{"formula": "Ga2Ca5As", "sg": "I4/mcm, #140", "xc": "r2SCAN", "Ca 3d PDOS at E_F (states/eV/Ca atom)": 0.36, "Ga 4s PDOS at E_F (states/eV/Ga atom)": 0.009, "Ga 4p PDOS at E_F (states/eV/Ga atom)": 0.71, "As 4s PDOS at E_F (states/eV/As atom)": 0.010, "As 4p PDOS at E_F (states/eV/As atom)": 0.12}
{"formula": "NiMgY", "sg": "Pmma, #51", "xc": "r2SCAN", "Y 4d PDOS at E_F (states/eV/Y atom)": 0.98, "Ni 3d PDOS at E_F (states/eV/Ni atom)": 0.37}
{"formula": "In3Pd4Sc2", "sg": "P-3m1, #164", "xc": "r2SCAN", "volume per atom [Å^3/atom]": 18.1}
{"formula": "WV2RbO8", "sg": "C2/m, #12", "xc": "r2SCAN+U", "volume per atom [Å^3/atom]": 17.3}
{"formula": "La2CoNi3Sb4", "sg": "P-4m2", "xc": "r2SCAN", "DOS(E_F) [per eV per atom]": 0.32}
{"formula": "Pb5SrS6", "sg": "C2/m, #12", "xc": "r2SCAN+rVV10", "calculated E_gap [eV]": 1.24}
{"formula": "Ga3Zn2Mg3", "sg": "Cmcm, #63", "xc": "r2SCAN", "reflectance dip wavelength [nm]": 650, "reflectivity at the dip wavelength [%]": 67}
{"formula": "GaZn2PdSr", "sg": "Imm2, #44", "xc": "r2SCAN", "zz component of the Sr electric-field-gradient tensor in its principal axis system [×10²¹ V/m²]": -1.47, "EFG asymmetry parameter η at the Sr site": 0.44, "size of the Sr NMR quadrupolar coupling C_Q [MHz]": 10.8, "highest zero-field quadrupole resonance frequency of the Sr nuclei [MHz]": 1.78, "zz component of the Pd electric-field-gradient tensor in its principal axis system [×10²¹ V/m²]": 6.56, "EFG asymmetry parameter η at the Pd site": 0.07}
{"formula": "AuPt3B", "sg": "C2/m, #12", "xc": "r2SCAN", "Im ε_inter at ħω = 0.5 eV": 71, "Im ε_inter at ħω = 0.75 eV": 52, "Im ε_inter at ħω = 1 eV": 33, "Im ε_inter at ħω = 1.25 eV": 25, "Im ε_inter at ħω = 1.5 eV": 20, "Im ε_inter at ħω = 2 eV": 16}
{"formula": "VGeAs", "sg": "P4/nmm, #129", "xc": "r2SCAN", "mean V Bader volume [Å³]": 10.2, "mean Ge Bader volume [Å³]": 15.8, "mean As Bader volume [Å³]": 19.6}
{"formula": "Tl5SbSe6", "sg": "C2/m, #12", "xc": "r2SCAN+rVV10", "Im ε_inter at ħω = 0.5 eV": 26, "Im ε_inter at ħω = 0.75 eV": 48, "Im ε_inter at ħω = 1 eV": 26, "Im ε_inter at ħω = 1.25 eV": 13, "Im ε_inter at ħω = 1.5 eV": 8.0, "Im ε_inter at ħω = 2 eV": 17}
{"formula": "Np2AgTl3S6", "sg": "C2/m, #12", "xc": "r2SCAN+rVV10", "5f orbital population per Np atom (occupied states)": 3.9, "band center ε_5f − E_VBM of occupied Np states [eV]": -1.00, "3p orbital population per S atom (occupied states)": 4.5, "band center ε_3p − E_VBM of occupied S states [eV]": -2.49}